[PET-OMat-S (machine-learned potential)] CdHg2Zn2Se5 [I-4m2], +1% biaxial strain in the (001) plane: energy relative to the unstrained cell = 0.856 meV/atom, mean in-plane stress, positive in tension = 0.494 GPa
[PET-OMAD-S (machine-learned potential)] Ag10InSn [C2/m]: energy of formation = 0.0 eV per atom